Task: estimate the r2SCAN-D4/SMD//B3LYP-D4 with 12 explicit outer waters result for the reaction [Ru(C3H4N2)2(H2O)4]³⁺ ⇌ [Ru(C3H4N2)2(OH)(H2O)3]²⁺ + H⁺ in aqueous solution (ligand, in any protonation state: pyrazole) (remark: the same calculation in ωB97M-V/SMD missed its lab check; the method's mean absolute error on like measurements is 2.6 log units).
Answer: pK_a at 25 °C -1.9

Q: What does LDA on r2SCAN+rVV10 geometries give for a shorted capacitor of wurtzite AlN (0001) between Pt(111) electrodes (8 cation planes thick, fcc Pt strained to fit the film, single domain, with 1/3 F added for each outermost cation at its top interface, polarized toward the top interface) (remark: not checked against measurements; an electrode reconstructed)?
A: The out-of-plane electric field in the film (negative when opposite to the polarization) is -3.1 MV/cm.

Task: estimate the optB88-vdW//rev-vdW-DF2 result for the reaction Ru(Me-amd)2(CO)2* → Ru(Me-amd)2(CO)* + CO* on Al-terminated RuAl(100) precovered with 2.5 CH3 per nm² (1.61 nm² cell, Me-amd: N,N'-dimethylacetamidinate) (remark: the same calculation in rev-vdW-DF2 missed its lab check on clean surfaces' barriers; the barrier may be far too high, as the path may not begin at the reactant's lowest pose; the saddle has no imaginary mode on a rigid slab; any barrier to entering the layer is left out; DFT didn't follow the whole path).
Answer: ETS relative to the gas-phase reactant -1.84 eV

Task: estimate the HISS result for N on O's site near the interface of monoclinic HfO2(001) on amorphous SiO2 (0.5 Å into the monoclinic HfO2 from interface 2, at a site bonded to 2 Hf + 1 Si) (remark: one site in one model; the same calculation in HSE06 missed its lab check).
Answer: E(0/-1) − Ev, m-HfO2 2.81 eV

Task: estimate the rev-vdW-DF2 result for atomic Si adsorbed on Si-terminated Mo3Si(110) precovered with 8.9 C per nm² (1.35 nm² cell) (remark: the surface itself rearranges; the layer rearranges into a higher form than its reference, and a lower one may exist; an adsorbed atom has sunk below the surface; an adsorbed state may be short-lived; may include a further rebuilding of the surface).
Answer: net QTAIM charge on the adsorbate -0.32 e, adsorption-induced work function change -0.05 eV and maximum harmonic vibrational wavenumber of the adsorbate 397 1/cm

Task: estimate the rev-vdW-DF2 result for the surface reaction CC(O)CHC(O)O_ads → OC(O)CHCO_ads + C_ads over Pt(111) (remark: not checked against measurements).
Answer: energy change of the surface reaction, each species adsorbed on its own -0.44 eV

Q: What does PBEsol give for a monolayer of GaInSe3 adopting the α-In2Se3 structure, layer sequence Se–In–Se–Ga–Se from top to bottom (the polar form is the one with its fourfold metal below, in a form that is polar, but stacked as AbBaC, on its own relaxed lattice) (remark: not checked against measurements)?
A: The ΔE relative to the polar phase is 8.10 meV per 5-atom cell.

Q: What does HSE06 on r2SCAN geometries give for an O atom (bonded to 1 Ga and 3 Zn at 1.78 to 2.10 Å) in amorphous Ga-Zn oxide (Ga:Zn = 1:1) (defect-free, quenched sample 6) (remark: such values missed their lab check; a learned potential made the glass)?
A: The NQCC C_Q for ¹⁷O is -2.55 MHz.

Task: estimate the DD-PBE0 on HSE06 geometries result for a magnesium-for-zinc substitution next to a tungsten-for-indium substitution in IGZO in P2/m, No. 10 (Ga and Zn ordered in rows, charge +2, spin 1/2, on the In site with 6 O at a mean 2.19 Å, about C1 symmetry, nucleus: Zn with 4 O at 1.96 to 2.06 Å, 3.57 Å from the atom with the most spin) (remark: sensitive to the k-mesh).
Answer: quadrupole coupling constant of ⁶⁷Zn 10.0 MHz and spin-up minus spin-down electron count in the atom's Voronoi cell 0.002 electrons

Q: What does r2SCAN on r2SCAN+rVV10 geometries give for a Si atom (in C3H9Si; bonded to 3 C, and to Pd of the surface) of reacted SiHMe3 (split into C3H9Si (on Pd) and H (on Pd)) on bare Pd(111) (coverage 0.95 per nm²) (remark: other products may be lower)?
A: The ground-state partial charge on Si from Bader analysis is 2.55 e, the Bader charge on core-ionised Si, counting the hole's positive charge is 1.46 e and the screening electrons gained by the adsorbate with the core hole (Bader count, which overstates charge transfer) is 1.03.

Task: estimate the r²SCAN result for an O atom (bonded to 2 In, 1 Ga and 1 Zn; 3.98 Å from the defect) at an O vacancy holding one H (charge -1; as H on metal; the missing O was bonded to 4 In; nearest metals In at 1.8 Å, In at 2.1 Å, In at 2.5 Å, In at 2.5 Å and Ga at 3.4 Å) in amorphous multicomponent oxide with In, Ga and Zn cations in a mole ratio of 4:1:1 (remark: such values missed their lab check; a learned potential made the glass; it may ionize in a larger cell; metals trap two of the electrons, and in HSE06 such forms are almost never as stable as charge +1).
Answer: NQCC C_Q for ¹⁷O 3.44 MHz and asymmetry parameter of the nuclear quadrupole interaction 0.46

Q: What does DD-PBE0 on HSE06 geometries give for K on Ga's site in beta-Ga2O3 in C2/m (charge +1, spin 3/2, on the Ga site with 4 O at a mean 1.84 Å, about C1 symmetry, nucleus: Ga with 6 O at 1.93 to 2.09 Å, 1.98 Å from the atom with the most spin) (remark: a lower, rearranged state exists)?
A: The e²qQ/h for ⁶⁹Ga is 12.4 MHz and the spin-up minus spin-down electron count in the atom's Voronoi cell is -0.008 electrons.

Task: estimate the rev-vdW-DF2 result for the reaction Zr(C2H5)CpCl2* + H* → ZrCpCl2* + C2H6* on Al-terminated D023-ZrAl3(110) (remark: this method puts whole depositions too far uphill; a bond is so stretched that an adsorbate may be little more than its pieces).
Answer: energy change of the surface reaction, each species adsorbed on its own -0.69 eV

Q: What does DD-PBE0 on HSE06 geometries give for a gold-for-aluminum substitution in aluminum nitride (charge +1, spin 3/2, about C3v symmetry, nucleus: Al with 4 N at 1.88 to 1.89 Å, 3.14 Å from the atom with the most spin, mean of 3 alike) (remark: the isotropic part lacks core polarization)?
A: The a_iso(²⁷Al) is -2.95 MHz and the ²⁷Al anisotropic hyperfine constant b (A∥ = a + 2b) is 0.44 MHz.

Task: estimate the transition-state theory with Eckart tunneling on PW6B95-D3(BJ)//ωB97X-D3(BJ) result for the gas-phase silylation PtCl2(CO)2 + SiHCl3 → Pt(SiCl3)Cl(CO)2 + HCl (remark: not checked against measurements; a lower saddle may exist).
Answer: log₁₀ of the second-order rate constant (cm³ molecule⁻¹ s⁻¹) in the infinite-pressure limit at 100 °C -33.0, log₁₀ of the second-order rate constant (cm³ molecule⁻¹ s⁻¹) in the infinite-pressure limit at 200 °C -29.3, log₁₀ of the second-order rate constant (cm³ molecule⁻¹ s⁻¹) in the infinite-pressure limit at 300 °C -26.9 and log₁₀ of the second-order rate constant (cm³ molecule⁻¹ s⁻¹) in the infinite-pressure limit at 400 °C -25.1

Q: What does r²SCAN give for a Zn atom (bonded to 4 O; 3.73 Å from the defect) at an O vacancy holding two H (charge 0; as two H on metals; the missing O was bonded to 4 Zn; nearest metals Zn at 1.6 Å, Zn at 2.1 Å, Zn at 2.1 Å, Zn at 2.7 Å and Zn at 3.5 Å) in a-Ga-Zn-O (cation ratio Ga:Zn = 1:5) (remark: not checked against measurements; a learned potential made the glass; includes a lasting rearrangement of the glass; with the core hole its sign may differ)?
A: The initial-state chemical shift of the Zn 1s binding energy from its mean in the defect-free film is -0.07 eV and the Zn 1s binding energy shift in the initial-state approximation, relative to the same atom without the defect is 0.01 eV.

Q: What does r²SCAN give for a Ga atom (bonded to 5 O; to 4 O without the defect; 3.31 Å from the defect) at an O vacancy (charge +2; the missing O was bonded to 2 In and 2 Zn; nearest metals Zn at 2.2 Å, In at 2.2 Å, Zn at 2.6 Å, In at 2.6 Å and Ga at 3.3 Å) in amorphous multicomponent oxide with In, Ga and Zn cations in a mole ratio of 5:1:6 (remark: not checked against measurements; a learned potential made the glass; without the cell's charged background, about 0.2 eV higher per unit of positive charge; with the core hole its sign may differ)?
A: The initial-state chemical shift of the Ga 1s binding energy from its mean in the defect-free film is 0.19 eV and the Ga 1s binding energy shift in the initial-state approximation, relative to the same atom without the defect is -0.20 eV.

Q: What does r2SCAN+rVV10 give for the reaction O-H* + InMe3 → O-InMe2* + CH4 (first ligand exchange) on α-quartz SiO2(10-10) hydroxylated with 7.6 vicinal silanols per square nanometre (1.31 nm² cell) (remark: not checked against measurements)?
A: The adsorption energy before reaction (negative if bound) is -0.80 eV, the ΔE_rxn from the separated reactants to the separated products is -2.16 eV, the reaction energy from separated reactants to adsorbed products, before desorption is -2.35 eV and the E_des of the gaseous product is 0.19 eV.

Task: estimate the rev-vdW-DF2 result for MeCp-covered Ir(100) (1.86 nm² cell) (remark: not checked against measurements; a forced packing, past saturation).
Answer: mean reaction energy per adsorbate for forming the adlayer from CH4(g) and H2(g), at 3.2 nm⁻² 4.25 eV

Task: estimate the PBEsol result for the band of the rock of CH3 bonded to Al and Rh (the higher in wavenumber of 2 such; one mode per cell) at the reacting site before the step Cl* + AlMe2* → AlMe2Cl (earlier: AlMe2Cl monomer dissociates at its bond to Cl) on bare Rh(111) (1.0 nm² cell) (remark: not checked against measurements).
Answer: IR intensity per cell with the field normal to the surface 0.0 km/mol

Task: estimate the r2SCAN on r2SCAN+rVV10 geometries result for a Xe atom (bonded to 2 F) of intact adsorbed XeF2 on fluorinated m-HfO2(-111) at a coverage of 18.3 F atoms nm⁻² (coverage 0.76 per nm²) (remark: the surface is metastable, as it has a lower form; a bond of the surface opens; less sure, as electrons probably drifted into a level that the hole pulls down).
Answer: Bader charge on core-ionised Xe, counting the hole's positive charge 1.62 e and screening electrons gained by the adsorbate with the core hole (Bader count, which overstates charge transfer) 0.34

Task: estimate the r²SCAN result for an In atom (bonded to 5 O and 1 H; to 6 O without the defect; 1.97 Å from the defect) at an O vacancy holding one H (charge +1; as H on metal; the missing O was bonded to 2 In and 1 Zn; nearest metals In at 2.0 Å, Zn at 2.1 Å, In at 2.1 Å, Zn at 2.9 Å and Ga at 3.6 Å) in amorphous multicomponent oxide with In, Ga and Zn cations in a mole ratio of 2:1:2 (remark: not checked against measurements; a learned potential made the glass; without the cell's charged background, about 0.2 eV higher per unit of positive charge; with the core hole its sign may differ).
Answer: initial-state chemical shift of the In 1s binding energy from its mean in the defect-free film 0.17 eV and In 1s binding energy shift in the initial-state approximation, relative to the same atom without the defect 0.74 eV

Task: estimate the RPBE ΔSCF on r2SCAN+rVV10 geometries result for a surface Mo atom (bonded to 2 H and 10 Mo; 0.1 Å above the adsorbate-free surface's top heavy atom) beside reacted SiH3(NMe2) (split into C2H6NSi (on Mo) and 3 × H (on Mo)) on pristine molybdenum (110) substrate (coverage 0.89 per nm²) (remark: its lab check passed, but had no case like this; other products may be lower).
Answer: Mo 3d5/2 core-level binding energy relative to EF (calibrated against one experimental peak) 227.84 eV and Mo 3d5/2 chemical shift referenced to the substrate's own Mo 3d5/2 line -0.05 eV

Q: What does HSE06 give for interstitial O atom in the vicinity of the a-Al2O3/a-InGaZn4O7 interface (0.1 Å into the amorphous Al2O3 from interface 1, bonded to 2 O at charge +2, bonded to 2 Al + 3 Zn at charge -2) (remark: one site in one model; the defect moves or rebonds away from this site; not converged with the cell's size; its depth differs with its charge; this method missed its lab check)?
A: The effective correlation energy U (negative for negative-U behavior), charge state 0 is 0.83 eV.

Q: What does RPBE//r2SCAN+rVV10 give for the etch step (*Si)Si(OH)3 + H2O(g) + H2O(g) → *SiH + H2O(g) + Si(OH)4(g) (H2O breaking the last Si-Si back bond, with a second H2O as the proton's relay; once the site has reacted with 2 H2O) on silicon (100)-(2×1) with a single hydrogen on each dimer atom (1.18 nm² cell) (remark: r2SCAN+rVV10 missed its lab check on barriers; a higher saddle may lie on the way; the saddle may be that of another motion)?
A: The intrinsic activation energy (relative to the adsorbed reactant) is 1.20 eV, the transition state energy with respect to the separated reactants is 0.75 eV and the reverse activation barrier relative to the adsorbed products is 2.27 eV.

Q: What does LDA + Kubo-Greenwood on PBEsol geometries give for randomly placed Ir atoms on Cu sites in CuAl2 in I4/mcm (2.9 per 100 lattice sites, or 9% of the Cu sites, atoms at rest, averaged over directions)?
A: The ρ0 is 11.5 micro-ohm cm and the concentration-normalised residual resistivity of the defects is 4.0 μΩ cm per % of sites.

Q: What does LAK with a full core hole on r2SCAN geometries give for an O atom (neighbours Ga at 1.80 Å (which has 4 O), Ga at 1.86 Å (5 O), In at 2.33 Å (6 O); 2.6 Å from the defect) at an O vacancy (charge 0; the missing O was bonded to 3 Ga; nearest metals Ga at 1.6 Å, Ga at 2.0 Å, Ga at 2.1 Å, In at 3.3 Å and Ga at 3.4 Å) in a-In-Ga-O (cation ratio In:Ga = 1:2) (remark: such values missed their lab check; a learned potential made the glass; includes a lasting rearrangement of the glass)?
A: The shift in the O K-edge absorption threshold with respect to the same atom without the defect is -0.41 eV and the O K-edge NEXAFS centroid shift referenced to the same atom without the defect is -0.39 eV.

Task: estimate the PBEsol ΔSCF on r2SCAN+rVV10 geometries result for a Br atom (bonded to Hf, and to Co of the surface; one of 2 alike) of intact adsorbed HfBr4 on bare Co(0001) (coverage 1.19 per nm²) (remark: not checked against measurements).
Answer: Br 3d5/2 binding energy shift relative to Br bonded to Hf in gas-phase HfBr4 (work function of the adsorbate-free surface added) -2.09 eV

Q: What does r²SCAN give for CuZn in Pm-3m (in shear on (110) along [1-11], other stresses relaxed)?
A: The initial shear modulus is 11.8 GPa.

Q: What does HSE06 + one-dimensional multiphonon theory give for the phosphorus self-interstitial in indium(III) phosphide (net spin 1 μB at charge 0 and 0 μB at charge -1) (remark: such values missed their lab check badly, and real capture can be far faster)?
A: The direct multiphonon electron capture cross-section at 300 K, charge state 0 is 1.6e-17 cm², the direct multiphonon electron capture cross-section at 150 K, charge state 0 is 9.6e-19 cm², the direct multiphonon electron capture cross-section at 450 K, charge state 0 is 3.7e-17 cm², the electron capture coefficient Cn at 300 K by direct multiphonon capture, initial charge state 0 is 6.7e-10 cm³/s and the activation energy of the electron capture cross-section near 300 K, charge state 0 is 0.07 eV.

Task: estimate the rev-vdW-DF2 result for the reaction SiBrCl3* → SiBrCl2* + Cl* on Si-terminated ZrSi2(021) (axes c < a < b) (remark: DFT didn't follow the whole path).
Answer: dTS(Si-Cl), breaking bond 2.08 angstrom, absolute value of the transition-state imaginary frequency, frozen slab 83 1/cm, net atomic Bader charges summed over the adsorbate in the transition state -0.19 e and ZPVE correction to the forward barrier height -0.02 eV

Task: estimate the r²SCAN result for an O atom (bonded to 4 Zn; 2.78 Å from the defect) at interstitial H (charge +1; as a hydroxyl; nearest metals Zn at 2.4 Å, Zn at 2.5 Å, Zn at 2.6 Å, Zn at 2.7 Å and In at 2.7 Å) in a-In-Zn-O (cation ratio In:Zn = 1:2) (remark: such values missed their lab check; a learned potential made the glass).
Answer: NQCC C_Q for ¹⁷O 4.49 MHz and asymmetry parameter of the nuclear quadrupole interaction 0.06